DFT results

| formula | space group | case | theory | remark | result |
|---|---|---|---|---|---|
| ZnCr4V5 | P4/mmm, no. 123 | - | DFT (r2SCAN) | - | formation energy 0.05 eV/atom |
| Sn3Ta2SSe9 | P3m1, no. 156 | neutral Se-site vacancy (site 2 of 9), calculated in a cell of 45 atoms | DFT-LDA | - | density of states within about 0.4 eV of the Fermi level 0.285 states/eV per atom |
| Cd2MgSSe2 | Immm, no. 71 | neutral Cd-site vacancy, calculated in a cell of 30 atoms | DFT (r2SCAN) | - | mean outward shift of the defect site's first shell of neighbours 0.075 Å; largest shift of a host atom 0.246 Å |
| ZrSc5N6 | C2/m, no. 12 | O substitutional on N (site 2 of 2), substitution level 1/18 | BEEF-vdW | doubtful: it includes the strain energy of another functional's geometry | substitution energy -2.46 eV |
| CuGePSe(11-20) slab | R3m, no. 160 | d_slab = 13.4 Å | PET-OMAD-S (machine-learned potential) | - | surface energy 0.56 J/m2 |
| Sc2BiSbS4 | C2 | - | PET-OMAD-S (machine-learned potential) | - | formation energy -1.25 eV/atom |
| VTi2Ge6 | C222, no. 21 | - | DFT (PBEsol) | - | density of states within about 0.4 eV of the Fermi level 0.417 states/eV per atom |
| Nb2CrRu | P4/mmm | - | DFT (PBEsol) | - | elastic constant C13 154.4 GPa; elastic constant C33 435.2 GPa; elastic constant C44 64.20 GPa; Poisson's ratio (Hill average) 0.337; longitudinal speed of sound in a polycrystal 6.204 km/s; transverse speed of sound in a polycrystal 3.076 km/s |